Within r2SCAN ΔSCF on r2SCAN+rVV10 geometries, a surface Al atom (bonded to 6 Ru and 3 Al, and to C and S of the adsorbate; 0.2 Å below the adsorbate-free surface's top heavy atom) beside reacted thiophene (rearranged) on bare RuAl(110) surface (adsorbed at a surface density of 1.00 × 10¹⁴ per cm²) (remark: its lab check passed, but had no case like this; other products may be lower) is found to have a binding energy offset of the aluminum 2p3/2 photoemission peak from the substrate's own peak of 0.57 eV, an Al 2p3/2 initial-state shift vs. the substrate line of 0.54 eV and a final-state contribution to the Al 2p3/2 core-level shift relative to the substrate peak of 0.03 eV.

A C atom (in C2H5; bonded to 2 H and C, and to Si of the surface) of reacted ZnEt2 (split into C2H5Zn (on N and Si) and C2H5 (on Si)) on clean β-Si3N4(0001) surface (adsorbed at a surface density of 0.67 × 10¹⁴ per cm²) was studied in HSE06 ΔSCF on r2SCAN+rVV10 geometries (remark: its lab check passed, but had no case like this; the surface is metastable, as it has a lower form; other products may be lower), where its C 1s XPS binding energy referred to the vacuum level of the surface before adsorption and calibrated to a single measured peak equals 289.02 eV.